DFT results

At the harmonic transition-state theory on r2SCAN+rVV10//rev-vdW-DF2 level, the reaction CH3O* → HCHO* + H* on Mo(321) (remark: the same calculation in rev-vdW-DF2 missed its lab check on barriers) shows a log₁₀ of the forward rate constant kf (s⁻¹) at 200 °C of 6.4, a log₁₀ of the forward rate constant kf (s⁻¹) at 300 °C of 7.4, a log₁₀ of the forward rate constant kf (s⁻¹) at 400 °C of 8.2 and a log10 of the site-normalized backward rate constant in s⁻¹ at unit coverages, 300 °C of 4.8.

At the harmonic transition-state theory on rev-vdW-DF2 level, the reaction Ru(cod)* + O* → Ru(cyclo[CCH2CH2CHCHCH2CH2CH])* + OH* on Ru(0001) (cod: 1,5-cyclooctadiene) (remark: this method missed its lab check on barriers) shows a log10 of the forward reaction rate per site in s⁻¹ at unit coverages and 200 °C of 1.7, a log10 of the forward reaction rate per site in s⁻¹ at unit coverages and 300 °C of 3.7, a log10 of the forward reaction rate per site in s⁻¹ at unit coverages and 400 °C of 5.0 and a log10 of the site-normalized backward rate constant in s⁻¹ at unit coverages, 300 °C of 5.5.